[GGA-PBEsol] cubic KHgH3 in Pm-3m, no. 221: DOS within ~0.2 eV of E_F = 0.116 states/eV per atom, G_VRH = 21.43 GPa, Hill-averaged Young's modulus = 55.90 GPa, elastic stiffness constant C11 = 67.28 GPa, elastic stiffness constant C12 = 37.88 GPa, elastic stiffness constant C44 = 27.58 GPa
[GGA-PBEsol] K2PbSnO4 in P-6m2: theoretical smallest direct gap = 1.208 eV
[HSE06@PBE] Sb2Te3, sheet: ionization potential = 5.05 eV
[r²SCAN] cubic Cr2AuSe4 in Fd-3m, no. 227: theoretical bandgap energy = 0.00 eV